r2SCAN predicts that MgScIrNi [F-43m] has a bulk resistivity at room temperature of 8 μΩ cm.
r2SCAN gives TiRuC [Pmn21] a bulk resistivity at room temperature of 78 μΩ cm.
r2SCAN predicts that Ru$_2$NiAl$_3$ [Cmmm] has a bulk resistivity at room temperature of 5 μΩ cm.
PBEsol predicts that RuIrNiAl$_3$ [P3m1] (fixed RuCoNiAl$_3$ cell) has a bulk resistivity at room temperature of 7 μΩ cm.
r2SCAN predicts that Zr$_6$CuP$_2$ [P$\bar{6}$2m] has a bulk resistivity at room temperature of 75 μΩ cm.
r2SCAN gives TaW$_3$ [P2/m] a bulk resistivity at room temperature of 5 μΩ cm.
PBEsol predicts that V2In [I4/mmm] (+3% uniaxial strain along [001]) has a bulk resistivity at room temperature of 17 μΩ cm.
PBEsol gives Zr$_2$Mo$_3$Al [R$\bar{3}$m] a bulk resistivity at room temperature of 23 μΩ cm.